- L12 FePd$_{3}$, (311) surface, 6.9 Å film: HSE03 (remark: doubtful: it includes the strain energy of another functional's geometry) specific surface energy 1.6 J m-2
- SrScP (space group P4/nmm), (100) surface, 10.4 Å film: PET-OMAD-S (machine-learned potential) specific surface energy 0.7 J m-2